Calculated properties

| compound | case | theory | remark | result |
|---|---|---|---|---|
| HfF4 + SiH2I2 → HfF3I + SiH2FI (gas-phase ligand exchange) | - | r2SCAN-D4//ωB97X-D3(BJ) | not checked against measurements | molar reaction enthalpy ΔrH at T = 298 K -16.3 kJ mol⁻¹ |
| gas-phase silylation MgCp2 + SiH4 → Mg(SiH3)Cp + CpH | - | PW6B95-D3(BJ)//ωB97X-D3(BJ) | not checked against measurements | molar reaction enthalpy ΔrH at T = 298 K 126.4 kJ mol⁻¹ |
| TiHI3 + SiH4 → TiH2I2 + SiH3I (gas-phase ligand exchange) | - | PBE0-D3(BJ)//ωB97X-D3(BJ) | not checked against measurements | molar reaction enthalpy ΔrH at T = 298 K 116.0 kJ mol⁻¹ |
| Mo(CH2CHCH2)4 + Zn(C2H5)2 → Mo(CH2CHCH2)3(C2H5) + Zn(CH2CHCH2)(C2H5) (gas-phase ligand exchange) | - | PBE0-D3(BJ)//ωB97X-D3(BJ) | not checked against measurements | molar reaction enthalpy ΔrH at T = 298 K 44.4 kJ mol⁻¹ |
| gas-phase reaction MoO2(acac)2 + cyclo[NHSiH2NHSiH2] → MoO2(cyclo[NSiH2NHSiH2])(acac) + Hacac | second reactant: a molecular model of a silazane ring of two Si; surface modeled: silicon nitride; Hacac: acetylacetone (enol), acac: acetylacetonate | PW6B95-D3(BJ)//ωB97X-D3(BJ) | not checked against measurements; a structure keeps a stray imaginary mode | molar reaction enthalpy ΔrH at T = 298 K 33.8 kJ mol⁻¹ |
| the gas-phase abstraction Rh(EtCp)(CO)2 + Br → Rh(cyclo[C(CHCH3)CHCHCHCH])(CO)2 + HBr | - | PW6B95-D3(BJ)//ωB97X-D3(BJ) | the same calculation in ωB97M-V missed its lab check on transition metals' reaction enthalpies | molar reaction enthalpy ΔrH at T = 298 K -4.9 kJ mol⁻¹ |
| gas-phase protolysis Co(tmeda)Cl2 + CH3CH(CH3)OH → Co(CH3CH(CH3)O)(tmeda)Cl + HCl | tmeda: tetramethylethylenediamine | PW6B95-D3(BJ)//ωB97X-D3(BJ) | the same calculation in ωB97M-V missed its lab check on transition metals' reaction enthalpies | molar reaction enthalpy ΔrH at T = 298 K 88.2 kJ mol⁻¹ |
| the gas-phase ligand exchange TiCpCl3 + Al(CH3)3 → Ti(CH3)Cl3 + Al(CH3)2Cp | - | PW6B95-D3(BJ)//ωB97X-D3(BJ) | not checked against measurements | molar reaction enthalpy ΔrH at T = 298 K 98.1 kJ mol⁻¹ |
| protolytic ligand substitution of GaF3(g) with (CH3)3CNH2(g) that produces Ga((CH3)3CNH)F2(g) and releases HF(g) | - | CCSD(T)//ωB97X-D3(BJ) | - | molar reaction enthalpy ΔrH at T = 298 K 11.4 kJ mol⁻¹ |
| gas-phase ligand exchange Cu(iPr-amd) + BCl3 → CuCl + BCl2N(C(CH3)(NCH(CH3)2))(CH(CH3)2) | iPr-amd: N,N'-diisopropylacetamidinate | ωB97M-V//ωB97X-D3(BJ) | not checked against measurements | molar reaction enthalpy ΔrH at T = 298 K -132.8 kJ mol⁻¹; molar Gibbs energy change on reaction at 100 °C and a pressure of 1 bar -125.6 kJ mol⁻¹; molar Gibbs energy change on reaction at 200 °C and a pressure of 1 bar -123.3 kJ mol⁻¹; molar Gibbs energy change on reaction at 300 °C and a pressure of 1 bar -120.8 kJ mol⁻¹; molar Gibbs energy change on reaction at 400 °C and a pressure of 1 bar -118.3 kJ mol⁻¹ |
| IrCl3 + AlH(CH3)2 → IrHCl2 + Al(CH3)2Cl (gas-phase ligand exchange) | - | r2SCAN-D4//ωB97X-D3(BJ) | not checked against measurements; strong spin-orbit coupling is left out | molar reaction enthalpy ΔrH at T = 298 K -192.0 kJ mol⁻¹ |
| the gas-phase reaction RhCl3 + SiH4 → RhHCl2 + SiH3Cl | - | CCSD(T)//PBE0-D3(BJ) | not checked against measurements; a ground state's spin is unsure; a large T1 diagnostic; the program warned about an electronic state | ΔH(298 K) of reaction -104.8 kJ mol⁻¹ |
| homogeneous gas reaction Ta(CH3)3Cl2 + CH3 → Ta(CH2)(CH3)2Cl2 + CH4 (abstraction route) | - | ωB97M-V//ωB97X-D3(BJ) | this method missed its lab check on transition metals' reaction enthalpies | molar reaction enthalpy ΔrH at T = 298 K -31.9 kJ mol⁻¹; molar Gibbs energy change on reaction at 100 °C and a pressure of 1 bar -34.7 kJ mol⁻¹; molar Gibbs energy change on reaction at 200 °C and a pressure of 1 bar -35.4 kJ mol⁻¹; molar Gibbs energy change on reaction at 300 °C and a pressure of 1 bar -35.9 kJ mol⁻¹; molar Gibbs energy change on reaction at 400 °C and a pressure of 1 bar -36.5 kJ mol⁻¹ |
| the gas-phase oxygen transfer RuH2(PF3)3 + N2O → RuH2(O)(PF3)3 + N2 | - | PW6B95-D3(BJ)//ωB97X-D3(BJ) | the same calculation in ωB97M-V missed its lab check on transition metals' reaction enthalpies; a species has a lower, rearranged form; a species is a high-lying triplet, not what would really form | molar reaction enthalpy ΔrH at T = 298 K -38.8 kJ mol⁻¹ |
| the gas-phase ligand exchange NbBr5 + BCl3 → NbBr4Cl + BBrCl2 | - | ωB97M-V//ωB97X-D3(BJ) | not checked against measurements | molar reaction enthalpy ΔrH at T = 298 K 10.5 kJ mol⁻¹; molar Gibbs energy change on reaction at 100 °C and a pressure of 1 bar 4.1 kJ mol⁻¹; molar Gibbs energy change on reaction at 200 °C and a pressure of 1 bar 2.2 kJ mol⁻¹; molar Gibbs energy change on reaction at 300 °C and a pressure of 1 bar 0.3 kJ mol⁻¹; molar Gibbs energy change on reaction at 400 °C and a pressure of 1 bar -1.7 kJ mol⁻¹ |
| NiCl2 + AlH(CH3)2 → NiHCl + Al(CH3)2Cl (gas-phase ligand exchange) | - | ωB97M-V//ωB97X-D3(BJ) | not checked against measurements | molar reaction enthalpy ΔrH at T = 298 K -30.8 kJ mol⁻¹; molar Gibbs energy change on reaction at 100 °C and a pressure of 1 bar -37.2 kJ mol⁻¹; molar Gibbs energy change on reaction at 200 °C and a pressure of 1 bar -39.4 kJ mol⁻¹; molar Gibbs energy change on reaction at 300 °C and a pressure of 1 bar -41.7 kJ mol⁻¹; molar Gibbs energy change on reaction at 400 °C and a pressure of 1 bar -44.0 kJ mol⁻¹ |